{"compound": "Pt substituting for one Mo atom at a depth of 2.4 Å in Si-terminated hexagonal MoSi₂(10-11)", "method": "rev-vdW-DF2", "height of Pt above the clean surface's top atoms [Å]": -2.47, "displacement of Pt from the lattice site [Å]": 0.18, "distance from Pt to the nearest Si [Å]": 2.53, "distance from Pt to the nearest Mo [Å]": 3.01, "Bader charge of Pt [e]": -1.17, "largest displacement of a host atom [Å]": 0.42}
{"compound": "Pt_N in the outermost plane of the TiN(100) surface", "system": "Pt relaxes off the site", "method": "rev-vdW-DF2", "height of Pt above the clean surface's top atoms [Å]": 1.28, "displacement of Pt from the lattice site [Å]": 1.28, "distance from Pt to the nearest Ti [Å]": 2.64, "Bader charge of Pt [e]": -1.16, "largest displacement of a host atom [Å]": 0.13}